At the HSE06 level, Hf on Si's site in 3C-SiC in F-43m (neutral) (remark: from a small supercell, whose images affect the defect strongly) shows a Hf–C distance to the 4 nearest C neighbors of 2.08 Å and a spring constant along the Hf–C axis for each of the 4 nearest C atoms of 15.9 eV/Å².